Calculated properties

clean Ru(0001), C atom (in C5H4; bonded to H and 2 C, and to Ru of the surface; C-C 1.41 to 1.47 Å, C-surface Ru 2.46 Å; one of 2 alike) of the adsorbed product of the step C5H5* → C5H4* + H* (earlier: Cp is adsorbed alone), coverage 0.99 per nm² by r2SCAN ΔSCF on r2SCAN+rVV10 geometries (remark: not checked against measurements; the product may have lower forms) => core-level C 1s binding-energy shift (relative to C bonded to H and 2 C in gaseous CpH, C-C 1.35 to 1.46 Å, after adding the adsorbate-free surface's work function) -1.21 eV, initial-state part of the C 1s shift (relative to C bonded to H and 2 C in gaseous CpH, C-C 1.35 to 1.46 Å, after adding the adsorbate-free surface's work function) 1.97 eV, final-state (screening) part of the C 1s shift (relative to C bonded to H and 2 C in gaseous CpH, C-C 1.35 to 1.46 Å, after adding the adsorbate-free surface's work function) -3.18 eV